First-principles data

Compound; Symmetry; System; Method; Density of electronic states g(E) within roughly 0.4 eV on either side of the Fermi level [states/eV per atom]
Ta3Cr8Ga; P3m1, no. 156; Mo atom occupying a Cr lattice site (MoCr) (site 2 of 4), site fraction 1/24; WC; 0.828
Sr3Ta4O12; Im-3, no. 204; neutral missing Ta atom (VTa), periodic cell with 38 atoms; LDA; 0.214